First-principles data

An O atom (bonded to 1 In and 2 Ga at 1.87 to 2.09 Å) in amorphous phase of InGaZnO4 (270 K/ps quench) (quenched structure 4, no defects) was studied in r²SCAN with semicore states (remark: such values missed their lab check; a learned potential made the glass), where its ¹⁷O quadrupolar coupling constant C_Q equals 5.00 MHz.
An O atom (bonded to 3 Ga; 3.68 Å from the defect) at interstitial H (charge -1; as a hydroxyl; nearest metals Ga at 2.5 Å, Ga at 2.5 Å, Ga at 2.7 Å, Ga at 3.0 Å and Ga at 3.1 Å) in amorphous InGaO_x (In/Ga = 1/5) was studied in LAK on r²SCAN geometries (remark: such values missed their lab check; a learned potential made the glass; metals trap two of the electrons, and in HSE06 such forms are almost never as stable as charge +1; includes a lasting rearrangement of the glass), where its ¹⁷O quadrupolar coupling constant C_Q equals 4.06 MHz.
An O atom (bonded to 2 In and 2 Zn; 3.22 Å from the defect) at an O vacancy holding one H (charge +1; as H on metal; the missing O was bonded to 1 In and 3 Zn; nearest metals Zn at 1.9 Å, In at 2.1 Å, Zn at 2.3 Å, Zn at 2.8 Å and Zn at 3.2 Å) in amorphous In-Zn oxide (In:Zn = 1:3) was studied in HSE06 on r²SCAN geometries (remark: such values missed their lab check; a learned potential made the glass), where its ¹⁷O quadrupolar coupling constant C_Q equals -3.04 MHz.
Within DFT-r2SCAN, an O atom (bonded to 2 In and 2 Zn at 1.94 to 2.30 Å) in amorphous InZnO_x (In/Zn = 1/1) (quenched structure 3, no defects) (remark: such values missed their lab check; a learned potential made the glass) is found to have a ¹⁷O quadrupolar coupling constant C_Q of 2.51 MHz and an asymmetry parameter η of the electric field gradient tensor of 0.77.
Within DFT-r2SCAN, an O atom (bonded to 2 Ga and 1 Zn; 3.74 Å from the defect) at an O vacancy (charge +2; the missing O was bonded to 1 Ga and 2 Zn; nearest metals Zn at 2.4 Å, Zn at 2.6 Å, Ga at 2.8 Å, Ga at 3.4 Å and Ga at 3.4 Å) in non-crystalline In–Ga–Zn oxide with [In]:[Ga]:[Zn] = 1:3:2 (remark: such values missed their lab check; a learned potential made the glass) is found to have a ¹⁷O quadrupolar coupling constant C_Q of 6.46 MHz and an asymmetry parameter η of the electric field gradient tensor of 0.39.
Within DFT-r2SCAN, an O atom (bonded to 3 In and 1 Zn at 2.09 to 2.26 Å) in non-crystalline In–Ga–Zn oxide with [In]:[Ga]:[Zn] = 2:2:1 (quenched structure 4, no defects) (remark: such values missed their lab check; a learned potential made the glass; the sign means little, as η is near 1) is found to have a ¹⁷O quadrupolar coupling constant C_Q of -1.88 MHz and an asymmetry parameter η of the electric field gradient tensor of 0.94.
An O atom (bonded to 3 Ga; 3.81 Å from the defect) at interstitial H (charge +1; as a hydroxyl; nearest metals Ga at 2.4 Å, Ga at 2.5 Å, Ga at 2.7 Å, Ga at 3.1 Å and Ga at 3.3 Å) in non-crystalline Ga2O3 was studied in HSE06 on r²SCAN geometries (remark: such values missed their lab check; a learned potential made the glass; includes a lasting rearrangement of the glass), where its ¹⁷O quadrupolar coupling constant C_Q equals 5.11 MHz.
Within DFT-r2SCAN, an O atom (bonded to 4 In; 3.42 Å from the defect) at interstitial H (charge +1; as a hydroxyl; nearest metals In at 2.5 Å, In at 2.7 Å, Ga at 2.7 Å, In at 2.8 Å and In at 2.9 Å) in non-crystalline In–Ga–Zn oxide with [In]:[Ga]:[Zn] = 10:1:1 (remark: such values missed their lab check; a learned potential made the glass; includes a lasting rearrangement of the glass) is found to have a ¹⁷O quadrupolar coupling constant C_Q of 1.51 MHz and an asymmetry parameter η of the electric field gradient tensor of 0.53.
An O atom (bonded to 1 In, 1 Ga and 1 Zn at 1.84 to 2.27 Å) in non-crystalline In–Ga–Zn oxide with [In]:[Ga]:[Zn] = 2:1:1 (quenched structure 1, no defects) was studied in LAK on r²SCAN geometries (remark: such values missed their lab check; a learned potential made the glass), where its ¹⁷O quadrupolar coupling constant C_Q equals 3.56 MHz.
An O atom (bonded to 1 In and 2 Zn; 3.46 Å from the defect) at an O vacancy (charge 0; the missing O was bonded to 2 In, 1 Ga and 1 Zn; nearest metals Zn at 1.8 Å, In at 1.8 Å, Ga at 2.3 Å, In at 2.6 Å and Zn at 3.3 Å) in non-crystalline In–Ga–Zn oxide with [In]:[Ga]:[Zn] = 1:3:6 was studied in LAK on r²SCAN geometries (remark: such values missed their lab check; a learned potential made the glass; it may ionize in a larger cell; the sign means little, as η is near 1), where its ¹⁷O quadrupolar coupling constant C_Q equals -4.73 MHz.
An O atom (bonded to 1 In and 2 Zn; 3.35 Å from the defect) at interstitial H (charge -1; as a hydroxyl; nearest metals Zn at 2.5 Å, In at 2.6 Å, Zn at 2.6 Å, Zn at 2.9 Å and Zn at 3.0 Å) in non-crystalline In–Ga–Zn oxide with [In]:[Ga]:[Zn] = 1:1:2 was studied in HSE06 on r²SCAN geometries (remark: such values missed their lab check; a learned potential made the glass; it may ionize in a larger cell; metals trap two of the electrons, and in HSE06 such forms are almost never as stable as charge +1; includes a lasting rearrangement of the glass), where its ¹⁷O quadrupolar coupling constant C_Q equals -3.49 MHz.
Within HSE06 on r²SCAN geometries, an O atom (bonded to 2 Ga and 1 Zn; to 2 Ga and 2 Zn without the defect; 3.83 Å from the defect) at interstitial H (charge -1; as a hydroxyl; nearest metals Ga at 2.2 Å, Ga at 2.4 Å, Zn at 2.4 Å, Zn at 2.6 Å and Zn at 2.7 Å) in amorphous GaZnO_x (Ga/Zn = 1/1) (remark: such values missed their lab check; a learned potential made the glass; metals trap two of the electrons, and in HSE06 such forms are almost never as stable as charge +1; includes a lasting rearrangement of the glass) is found to have a ¹⁷O quadrupolar coupling constant C_Q of -3.88 MHz.